First-principles data

Q: What does r2SCAN give for BaCa2Ga2Al2 in R-3m, No. 166?
A: The states at the Fermi level per eV per atom of its element (Ba 5d) is 0.85, the states at the Fermi level per eV per atom of its element (Ca 3d) is 0.42, the states at the Fermi level per eV per atom of its element (Ga 4s) is 0.022, the states at the Fermi level per eV per atom of its element (Ga 4p) is 0.17 and the states at the Fermi level per eV per atom of its element (Al 3p) is 0.46.

Task: estimate the r2SCAN+rVV10 result for GePSe in Pnna, No. 52.
Answer: energy above hull 0.0 meV/atom, cohesive energy 3.61 eV/atom and density 4.14 g/cm³

Task: estimate the HSE06 result for BaAu2As4 in Fddd, No. 70.
Answer: theoretical band gap 0.62 eV

Q: What does r2SCAN give for Y2MgSn in P4/mmm?
A: The states at Fermi level with spin-orbit coupling is 0.56 per eV per atom.

Task: estimate the r2SCAN+rVV10 result for C10H11NO4 in P-1, No. 2.
Answer: volume 8.9 Å³ per atom

Q: What does r2SCAN give for Au8Zn2Sb in C2/m?
A: The interband ε2 (3 eV) is 8.3 and the interband ε2 (5 eV) is 4.8.

Q: What does r2SCAN give for TaNbNi in Fmmm, No. 69 (remark: metallic, and in good metals electrons carry most of the heat)?
A: The electronic thermal conductivity by Wiedemann Franz at 300 K is 14 W/(m K), the bulk over shear modulus is 2.70, the longitudinal sound speed is 5.24 km/s, the transverse sound speed is 2.61 km/s, the mean sound speed is 2.93 km/s, the Debye temperature is 349 K and the minimum lattice thermal conductivity is 0.93 W/(m K).

Task: estimate the r2SCAN+rVV10 result for C10H11BrO3 in Cc.
Answer: bulk over shear modulus 2.24, longitudinal sound speed 3.38 km/s, transverse sound speed 1.79 km/s, mean sound speed 2.00 km/s, Debye temperature 283 K and minimum lattice thermal conductivity 0.87 W/(m K)

Q: What does r2SCAN give for Li2YScSe4 in P2/m, No. 10?
A: The electron effective mass is 0.63 electron masses.

Q: What does r2SCAN give for Hf2Pd6Au in C2/m, No. 12?
A: The formation energy is -0.69 eV per atom.

Q: What does r2SCAN give for Ag2Ru2O7 in Fd-3m, No. 227?
A: The states at the Fermi level per eV per atom of its element (Ag 4d) is 0.32, the states at the Fermi level per eV per atom of its element (Ru 4d) is 0.43 and the states at the Fermi level per eV per atom of its element (O 2p) is 0.23.

Q: What does r2SCAN give for Y2Ir3Sn5 in Cmc21?
A: The mean Bader charge (Y) is 1.70 e, the mean Bader charge (Ir) is -1.62 e and the mean Bader charge (Sn) is 0.29 e.